{"compound": "Hf2TiSe3Te3", "space_group": "P3m1, no. 156", "system": "+1.5% uniaxial strain parallel to [11-20]", "method": "DFT (LDA)", "DOS within ~0.2 eV of E_F [states/eV per atom]": 0.295}